First-principles data

| formula | space group | theory | result |
|---|---|---|---|
| Nb3Co3N | Fd-3m | DFT (PBEsol) | formation energy -0.56 eV atom⁻¹ |
| orthorhombic Cu$_2$ZnSiS$_4$ | - | DFT (PBEsol) | computed derivative of the energy gap with respect to ln V -4.87 eV; dE_g/dP 53.9 meV per GPa; computed volume deformation potential of the minimum direct band gap -4.87 eV |